Calculated properties

Compound & Symmetry & Case & Method & Remark & Result \\
\hline
reactant complex of the gas-phase reaction Hf(CH3)2Cp2 + HOSiH2OSiH2OH → Hf(OSiH2OSiH2OH)(CH3)2Cp + CpH & - & singlet; second reactant: a molecular model of a pair of neighbouring silanols; surface modeled: silica & ωB97X-D3(BJ) & - & H-C bond distance (bond that forms during the reaction) 3.71 Å; MBO of the H–C bond that forms in the reaction 0.00 \\
Ga₂O₃ & C2/m, #12 & β-Ga₂O₃ prototype, setting b < c < a, β = 104°, tensile axis ∥ [001], other σij = 0 & RPBE & past the peak, where the crystal may have given way & σ_true (tension, ε = 11.9%) 4.10 GPa \\
indium gallium oxide (amorphous, 1 In per 2 Ga) & - & In atom (neighbours O at 2.03, 2.07, 2.09 and 2.13 Å; nearest metal Ga at 3.00 Å; 2.09 Å from the defect) at an O vacancy (charge +1; the missing O was bonded to 2 In and 2 Ga; nearest metals Ga at 1.8 Å, In at 2.1 Å, In at 2.2 Å, Ga at 2.5 Å and Ga at 3.8 Å) & HSE06 on r2SCAN geometries & a learned potential made the glass; this form is never the stable one in HSE06 & local s spin magnetization inside the PAW sphere 0.011 electrons; on-site p spin magnetisation within the PAW radius 0.011 electrons; spin-up minus spin-down d occupation in the atom's PAW sphere 0.009 electrons \\
gas-phase dissociative electron attachment e⁻ + AlH(tBu) → Al(tBu) + H⁻ & - & - & PBE0-D3(BJ)//ωB97X-D3(BJ) & not checked against measurements & thermochemical onset at 0 K 1.45 eV \\
SiMe3Cl adsorbed on α-cristobalite SiO2(101) with 2.4 OSiMe3 and 2.4 OH per nm² & - & molecular adsorption, coverage 0.61 nm⁻² & RPA@PBEsol//r2SCAN+rVV10 & not checked against measurements; one of several forms of this termination & adsorption energy, negative when adsorption is favourable -0.24 eV \\
CH₃N(C)CH₂CN(CH₃)CH₃* + O* → CH₃N(C)CH₂CN(CH₂)CH₃* + OH* step on the (111) surface of Ni & - & - & rev-vdW-DF2 & - & length of the breaking C-H bond in the transition state 1.47 Å; H-O bond length in the transition state (forming bond) 1.19 Å; magnitude of the imaginary frequency at the transition state in the rigid-slab approximation 1303 cm-1; net Bader charge of the adsorbate at the transition state -1.05 e; zero-point energy correction to the forward activation energy -0.17 eV \\
a-InGaZnO₄ at a low density of 4.75 g/cm³ & - & O atom (bonded to 1 Ga and 3 Zn; 3.79 Å from the defect) at interstitial H (charge +1; as a hydroxyl; nearest metals In at 2.6 Å, In at 2.6 Å, Zn at 2.8 Å, In at 2.8 Å and Zn at 3.0 Å) & r2SCAN & such values missed their lab check; a learned potential made the glass & ¹⁷O quadrupole coupling constant (C_Q) 1.33 MHz; EFG tensor asymmetry 0.86 \\
Sb-doped 3C-SiC (F-43m, 7.6×10²⁰ cm⁻³, 1.56% of C sites substituted) & - & periodic neutral impurities, r2SCAN lattice of the undoped host, spin-orbit coupling neglected & LAK on r2SCAN geometries & not checked against measurements; the valence band edge is ill-defined & calculated mean energy of the Sb p level in the gap (above the valence band edge) 0.14 eV; calculated bottom of the Sb p level in the gap (above the valence band edge) -0.44 eV; calculated top of the Sb p level in the gap (above the valence band edge) 0.37 eV; in-gap Sb p-level filling 100 %; share on Sb of the Sb p level in the gap 27 % \\
β-Si3N4(0001) with 6.0 OH and 6.0 NH per nm² & - & reaction O-H* + HfCl4 → O-HfCl3* + HCl at a full inhibitor layer of (dimethylamino)trimethylsilane (bound by SiMe3(NMe2) + H* → SiC3H9* + C2H7N; 2.0 per nm²), less one molecule per cell,, 1.50 nm² cell, gas at 10 Pa & transition-state theory on optB88-vdW//r2SCAN+rVV10 & not checked against measurements; from a constrained structure, not a true saddle; the slab has a lower form; with estimated vibrations & kB T² d ln k/dT for the reaction from the adsorbed state at 250 °C 1.48 eV; common logarithm of the forward reaction rate coefficient (per second, from the adsorbed state) at 250 °C -1.2; log10 of the reaction probability per surface collision at 250 °C -1.2 \\
the reaction SiH2CH3* → CH3* + SiH2* on Sc/Si-terminated ScSi(010) (axes c < a < b) & - & - & RPBE//rev-vdW-DF2 & the program warned about an electronic state & energy barrier for the surface reaction from the adsorbed initial state 0.98 eV \\
indium zinc oxide (amorphous, 1 In per 3 Zn) & - & O atom (of a hydroxyl; neighbours Zn at 1.93 Å (which has 4 O), Zn at 2.06 Å (3 O), In at 2.34 Å (6 O); H at 0.983 Å; 0.98 Å from the defect) at interstitial H (charge -1; as a hydroxyl; nearest metals Zn at 2.2 Å, Zn at 2.4 Å, Zn at 2.4 Å, In at 2.6 Å and Zn at 2.7 Å) & r2SCAN & such values missed their lab check; a learned potential made the glass; it may ionize in a larger cell; metals trap two of the electrons, and in HSE06 such forms are almost never as stable as charge +1; includes a lasting rearrangement of the glass & ¹⁷O quadrupole coupling constant (C_Q) -5.53 MHz; EFG tensor asymmetry 0.27 \\
aluminum incorporated on the silicon sublattice at the [11̄0]-axis (112) symmetric tilt grain boundary of C11b-phase MoSi₂ & - & 1.22 at/nm² of solute & PBEsol & not checked against measurements & minimum E_seg with respect to an equivalent bulk MoSi₂ site (negative if bound) -0.10 eV \\
amorphous oxide with a metal composition of In:Ga:Zn = 1:4:1 & - & O atom (bonded to 2 Ga and 1 Zn; 3.60 Å from the defect) at an O vacancy (charge 0; the missing O was bonded to 1 In and 1 Ga; nearest metals Ga at 1.6 Å, In at 1.7 Å, Ga at 2.8 Å, Zn at 3.0 Å and Ga at 3.7 Å) & HSE06 on r2SCAN geometries & such values missed their lab check; a learned potential made the glass & ¹⁷O quadrupole coupling constant (C_Q) -3.90 MHz \\
gas-phase reaction YCp2(NHMe) → YCp2 + NHMe & - & - & a collision-limit estimate on PBE0-D3(BJ) & not checked against measurements & upper bound on log10(k∞/s⁻¹) at 200 °C -21.4; upper bound on log10(k∞/s⁻¹) at 300 °C -14.3; upper bound on log10(k∞/s⁻¹) at 400 °C -9.3 \\
HfZrO4 & Pc & La on Zr's site, polar orthorhombic phase, Hf and Zr in alternate (001) planes, charge 0, spin 1/2, about C1 symmetry, nucleus: Hf with 7 O at 2.01 to 2.34 Å, 2.08 Å from the atom with the most spin & PBEsol on HSE06 geometries & a lower, rearranged state exists; the isotropic part lacks core polarization & A_iso(¹⁷⁷Hf) -16.4 MHz; b(¹⁷⁷Hf) in A∥ = a + 2b -0.76 MHz \\
diamond cubic Si & - & diffusion of interstitial Ta, path: the lowest for long-range travel, charge +1 & HSE06 & - & migration barrier Em 2.33 eV \\